We ran HISS on B₁₃C₂ (No. 166) and found that its theoretical band gap is 0.0 eV. We ran PBEsol on a free-standing 2D crystal of NbSe₂Cl₂ (-2% uniaxial strain in its plane, at right angles to a shortest lattice vector) and found that its theoretical band gap is 1.1 eV. We ran v2-sregTM on Zn₂N (No. 136) and found that its theoretical band gap is 0.0 eV. When SbAsSe₄ (No. 2) is calculated with TASK, the theoretical band gap is 1.7 eV. We ran HSE06 on Ni₇FeB₄ (No. 35) and found that its theoretical band gap is 0.0 eV. When Ti3Mo2Al (P4/mmm) is calculated with r2SCAN, the theoretical band gap is 0.0 eV. When Mo₂PbK₂O₈ (No. 166) (on the lattice of Tl2PbMo2O8) is calculated with HSE06, the theoretical band gap is 4.7 eV. We ran HSE06 on Ga₁₀Cu₃FeBa₂ (No. 8) (at 10 GPa) and found that its theoretical band gap is 0.0 eV.